Crystal, Symmetry, Functional, Rigidity modulus [GPa], Young modulus [GPa]
ZnNi4Nb, F-43m, DFT-r2SCAN, 92, 241
V2Ta6LaSr7O24, R3, DFT-r2SCAN, 76, 198
BeAu2SiTe4, I-4, DFT-r2SCAN, 25, 65
Os2CrNiSr2Ba2O12, R-3m, DFT-r2SCAN, 86, 221
RuRb2As2, Ibam, DFT-r2SCAN, 8, 21
Li9O4, P-31m, DFT-r2SCAN, 64, 149
NaC6, P6/mmm, DFT-r2SCAN, 93, 226
CrIn4Cu15S20, I-4, r2SCAN+rVV10, 20, 56
Cu6BaO4, Pnna, r2SCAN+U, 15, 41
SrCsSbO3, P213, DFT-r2SCAN, 11, 29
RaSiI, I-4, DFT-r2SCAN, 6, 16
Al3Sc2Lu3O12, Ia-3d, DFT-r2SCAN, 92, 235